r²SCAN+rVV10 predicts that the strontium aluminum zirconium oxide SrAl2ZrO6 in #123 has an electron effective mass of 0.64 electron masses. PBE predicts that the indium gallium aluminum nitride InGaAl2N4 in #6 (+1% (001) biaxial strain) has an electron effective mass of 0.20 electron masses. r²SCAN predicts that SnSiO4 in Cc (-1% uniaxial strain along [100]) has an electron effective mass of 0.75 electron masses. PBEsol predicts that RbBe2BO3F2 in #155 (with the lattice vectors of CsBe2BO3F2) has an electron effective mass of 0.56 electron masses. GFN1-xTB (tight binding) gives titanium dioxide (TiO2) in #227 (+2.4% (001) biaxial strain) an electron effective mass of 1.83 electron masses. In experiments on unstrained TiO2 (anatase, I41/amd), the electron mass is 1 m_e (smallest effective mass, slightly oxygen-deficient). LDA gives Ge2Y2Te5 in #164 an electron effective mass of 0.17 electron masses. SCAN gives titanium orthosilicate (TiSiO4) in #31 an electron effective mass of 1.24 electron masses. PBEsol gives Ge5HfN8 in I-4 an electron effective mass of 0.22 electron masses. PBEsol gives zinc metasilicate (ZnSiO3) in #72 (uniaxial [100] strain of +0.75%) an electron effective mass of 0.46 electron masses. r²SCAN predicts that Cd5S3Se2 in #119 has an electron effective mass of 0.12 electron masses. r²SCAN gives InGa2P3 in I-4m2 (-1.2% uniaxial strain along [100]) an electron effective mass of 0.13 electron masses. r²SCAN gives CuBiF4 in R-3m (at 2.5 GPa) (remark: doubtful) an electron effective mass of 0.94 electron masses. r²SCAN predicts that CsCl-type cesium bromide has an electron effective mass of 0.32 electron masses. revPBE predicts that GeC4Si3 in #156 (at p = 5 GPa) has an electron effective mass of 0.49 electron masses. PBE predicts that Cu4Br3Cl in #221 has an electron effective mass of 0.31 electron masses. MS2 predicts that Cs2SnSe3 in C2/m has an electron effective mass of 0.45 electron masses. PBEsol gives the gold aluminum oxide AuAlO3 in #15 an electron effective mass of 1.00 electron masses. r²SCAN gives the tungsten molybdenum sulfide W3MoS8 in #44 (+1% (010) biaxial strain) (remark: doubtful) an electron effective mass of 0.56 electron masses. PBEsol predicts that CrSi2 in P6422 has an electron effective mass of 0.80 electron masses. When CrSi2 (P6422) is measured, the electron mass is 20.2 m_e (C40, density-of-states). PBE+D3 predicts that the potassium silver aluminum fluoride KAgAlF5 in #47 ([001], [100] shear strain component = +2.25%) has an electron effective mass of 0.68 electron masses. vdW-DF2 gives the cadmium zinc oxide CdZn3O4 in #38 (ε_biax = +1% in the (001) plane, all other strains zero) an electron effective mass of 0.08 electron masses. r²SCAN+rVV10+SOC predicts that the magnesium cadmium lead oxide MgCdPb2O4 in #107 has an electron effective mass of 0.38 electron masses. PBE predicts that rhombohedral yttrium oxyfluoride in #166 (+2.4% (0001) biaxial strain) (remark: doubtful: the result may have an error that comes from the set-up or the analysis) has an electron effective mass of 1.34 electron masses. BLYP predicts that RbLiCd2Cl6 in P4/mmm (at 3 GPa) has an electron effective mass of 0.26 electron masses. PBE gives Sr3SnTi2O9 in P4/mmm an electron effective mass of 0.65 electron masses. r²SCAN gives H2CdGeO4 in #6 (-2% (001) biaxial strain) an electron effective mass of 0.28 electron masses. PBEsol gives the indium gallium sulfide InGaS2 in #23 (with the lattice vectors of InGaSe2) (remark: doubtful: the gap is so narrow that the bands may be inverted) an electron effective mass of 0.39 electron masses. PBE predicts that the barium bismuth tantalum oxide Ba2BiTaO6 in #148 (-3% (0001) biaxial strain) has an electron effective mass of 0.52 electron masses. LDA gives the lead magnesium sulfide PbMgS2 in #160 (at p = 1.5 GPa) an electron effective mass of 0.49 electron masses. r²SCAN gives SnSi3O8 in #115 an electron effective mass of 0.75 electron masses. PBE gives SnSi2O6 in C2 (-2.25% biaxial strain in the (001) plane) an electron effective mass of 0.62 electron masses. LDA gives the cesium thallium chloride Cs3Tl2Cl5 in #123 an electron effective mass of 0.41 electron masses.